r2SCAN-D4//ωB97X-D3(BJ) run on gaseous CF3CHF, name: 1,2,2,2-tetrafluoroethyl radical (remark: not checked against measurements) finished: vertical ionization energy = 10.37 eV, EA_v = 0.41 eV, anion VDE = 2.09 eV
r2SCAN-D4//ωB97X-D3(BJ) run on gaseous HfCl3(NHMe), name: trichloro(methylamido)hafnium (remark: not checked against measurements) finished: vertical ionization energy = 9.33 eV, first adiabatic ionization energy = 8.84 eV, EA_v = 0.23 eV, adiabatic electron affinity = 0.62 eV, anion VDE = 2.06 eV
B2GP-PLYP-D3(BJ)//ωB97X-D3(BJ) run on gaseous Al(NEtMe)2, name: bis(ethylmethylamido)aluminium (remark: not checked against measurements) finished: vertical ionization energy = 7.02 eV, first adiabatic ionization energy = 5.68 eV, EA_v = 0.64 eV, adiabatic electron affinity = 1.09 eV, anion VDE = 1.44 eV
r2SCAN-D4//ωB97X-D3(BJ) run on gaseous Zr(OtBu), name: (tert-butoxo)zirconium (remark: not checked against measurements) finished: vertical ionization energy = 5.62 eV, first adiabatic ionization energy = 5.56 eV, EA_v = 0.40 eV, adiabatic electron affinity = 0.51 eV, anion VDE = 0.62 eV
PBE0-D3(BJ)//ωB97X-D3(BJ) run on gaseous In(C5Me5)Me, name: methyl(pentamethylcyclopentadienyl)indium (remark: not checked against measurements) finished: vertical ionization energy = 5.93 eV, first adiabatic ionization energy = 5.39 eV, EA_v = 0.84 eV
ωB97M-V//ωB97X-D3(BJ) run on gaseous GeCl3(OMe), name: trichloro(methoxy)germane (remark: not checked against measurements) finished: vertical ionization energy = 11.13 eV, first adiabatic ionization energy = 10.25 eV, EA_v = 0.08 eV, adiabatic electron affinity = 1.63 eV, anion VDE = 3.35 eV
B2GP-PLYP-D3(BJ)//ωB97X-D3(BJ) run on gaseous Hacnac, name: 4-methylamino-3-penten-2-one finished: vertical ionization energy = 7.89 eV, first adiabatic ionization energy = 7.65 eV
PBE0-D3(BJ)//ωB97X-D3(BJ) run on gaseous HfI4, name: hafnium tetraiodide (remark: not checked against measurements) finished: vertical ionization energy = 9.17 eV, first adiabatic ionization energy = 9.19 eV, adiabatic electron affinity = 1.59 eV
ωB97M-V//ωB97X-D3(BJ) run on gaseous Rh(acac), name: (acetylacetonato)rhodium (remark: not checked against measurements; a ground state's spin is unsure; spin-contaminated) finished: vertical ionization energy = 7.12 eV, first adiabatic ionization energy = 6.99 eV, EA_v = 0.27 eV, adiabatic electron affinity = 0.54 eV, anion VDE = 0.61 eV
r2SCAN-D4//ωB97X-D3(BJ) run on gaseous LuMe3, name: trimethyllutetium (remark: not checked against measurements) finished: vertical ionization energy = 8.05 eV, first adiabatic ionization energy = 7.70 eV, EA_v = 0.71 eV, adiabatic electron affinity = 0.85 eV, anion VDE = 0.88 eV
B2GP-PLYP-D3(BJ)//ωB97X-D3(BJ) run on gaseous HBr, name: hydrogen bromide finished: vertical ionization energy = 11.49 eV
PBE0-D3(BJ)//ωB97X-D3(BJ) run on gaseous AlCl(OH), name: chloro(hydroxo)aluminium (remark: not checked against measurements) finished: vertical ionization energy = 8.62 eV, first adiabatic ionization energy = 7.68 eV, EA_v = 1.38 eV, adiabatic electron affinity = 1.85 eV, anion VDE = 2.41 eV
ωB97M-V//ωB97X-D3(BJ) run on gaseous GeFI2, name: fluorodiiodogermyl radical (remark: not checked against measurements) finished: vertical ionization energy = 8.90 eV, first adiabatic ionization energy = 8.11 eV, adiabatic electron affinity = 3.82 eV
PBE0-D3(BJ)//ωB97X-D3(BJ) run on gaseous Ta(OMe)5, name: pentamethoxotantalum (remark: not checked against measurements) finished: vertical ionization energy = 9.22 eV, first adiabatic ionization energy = 8.08 eV
B2GP-PLYP-D3(BJ)//ωB97X-D3(BJ) run on gaseous Os(OH)3, name: trihydroxoosmium (remark: not checked against measurements) finished: vertical ionization energy = 8.06 eV, first adiabatic ionization energy = 7.83 eV, EA_v = 1.09 eV
PBE0-D3(BJ)//ωB97X-D3(BJ) run on gaseous BCl2(Me-amd), name: dichloro(N,N'-dimethylacetamidinato)borane (remark: not checked against measurements) finished: vertical ionization energy = 8.52 eV, first adiabatic ionization energy = 8.16 eV, adiabatic electron affinity = 0.12 eV, anion VDE = 1.57 eV
ωB97M-V//ωB97X-D3(BJ) run on gaseous In(acac), name: (acetylacetonato)indium (remark: not checked against measurements) finished: vertical ionization energy = 8.45 eV, first adiabatic ionization energy = 7.82 eV
PBE0-D3(BJ)//ωB97X-D3(BJ) run on gaseous Si(iPr)F3, name: trifluoro(isopropyl)silane (remark: not checked against measurements) finished: vertical ionization energy = 11.14 eV, first adiabatic ionization energy = 10.06 eV
PBE0-D3(BJ)//ωB97X-D3(BJ) run on gaseous Ga(O)Me, name: methyloxogallium (remark: not checked against measurements) finished: vertical ionization energy = 9.39 eV, first adiabatic ionization energy = 9.10 eV, adiabatic electron affinity = 0.55 eV, anion VDE = 1.47 eV
CCSD(T)//ωB97X-D3(BJ) run on gaseous VO2(OH), name: hydroxodioxovanadium (remark: not checked against measurements; spin-contaminated) finished: vertical ionization energy = 11.39 eV
CCSD(T)//ωB97X-D3(BJ) run on gaseous PFCl2, name: dichlorofluorophosphine finished: vertical ionization energy = 10.88 eV
ωB97M-V//ωB97X-D3(BJ) run on gaseous Mo(cod)(CO)2, name: dicarbonyl(1,5-cyclooctadiene)molybdenum (remark: not checked against measurements) finished: vertical ionization energy = 6.48 eV, first adiabatic ionization energy = 6.20 eV, EA_v = 0.78 eV, adiabatic electron affinity = 1.05 eV, anion VDE = 1.40 eV
r2SCAN-D4//ωB97X-D3(BJ) run on gaseous Pt(CO)2(OH2), name: aquadicarbonylplatinum (remark: not checked against measurements) finished: vertical ionization energy = 8.91 eV, EA_v = 0.56 eV, EA (adiabatic, anion made up of loosely associated fragments) = 1.40 eV, anion vertical detachment energy (anion consists of loosely bound fragments) = 1.60 eV
PBE0-D3(BJ)//ωB97X-D3(BJ) run on gaseous SnCl4(OMe2), name: tetrachloro(dimethyl ether)tin (remark: not checked against measurements) finished: vertical ionization energy = 10.50 eV, adiabatic ionization potential (cation consists of loosely bound fragments) = 9.54 eV, EA_v = 1.14 eV, EA (adiabatic, anion made up of loosely associated fragments) = 2.37 eV, anion vertical detachment energy (anion consists of loosely bound fragments) = 3.48 eV
PBE0-D3(BJ)//ωB97X-D3(BJ) run on gaseous MoCl5(NHtBu), name: (tert-butylamido)pentachloromolybdenum (remark: not checked against measurements; the neutral has a lower form) finished: vertical ionization energy = 9.62 eV, EA_v = 3.85 eV, EA (adiabatic, anion made up of loosely associated fragments) = 4.91 eV
ωB97M-V//ωB97X-D3(BJ) run on gaseous CF2ClCF2Cl, name: 1,2-dichlorotetrafluoroethane finished: vertical ionization energy = 12.36 eV
ωB97M-V//ωB97X-D3(BJ) run on gaseous ZrF3, name: zirconium trifluoride finished: vertical ionization energy = 8.15 eV
ωB97M-V//ωB97X-D3(BJ) run on gaseous Ru(allyl)(CO), name: (allyl)(carbonyl)ruthenium (remark: not checked against measurements) finished: vertical ionization energy = 7.55 eV, first adiabatic ionization energy = 6.96 eV
PBE0-D3(BJ)//ωB97X-D3(BJ) run on gaseous CF3OCHF2, name: difluoromethyl trifluoromethyl ether finished: vertical ionization energy = 13.42 eV
ωB97M-V//ωB97X-D3(BJ) run on gaseous ZrF4(CO), name: carbonyltetrafluorozirconium (remark: not checked against measurements; probably too low, as the hole spreads too widely) finished: vertical ionization energy = 14.14 eV
B2GP-PLYP-D3(BJ)//ωB97X-D3(BJ) run on gaseous GaMeF2, name: difluoro(methyl)gallium finished: vertical ionization energy = 12.24 eV
r2SCAN-D4//ωB97X-D3(BJ) run on gaseous RhCp(C4H6), name: (butadiene)(cyclopentadienyl)rhodium (remark: not checked against measurements) finished: vertical ionization energy = 7.11 eV, first adiabatic ionization energy = 6.69 eV